compound, system, method, remark, stable charge across the gap of amorphous In2O3 [e]
near-interfacial H_i defect in an a-HfO2/a-In2O3 stack, "3.2 Å deep in the amorphous In2O3 measured from interface #1, number of bonds: 1 to O for charge +1 e, 1 to In for charge -1 e", HISS, one site in one model; shallow levels aren't counted, 1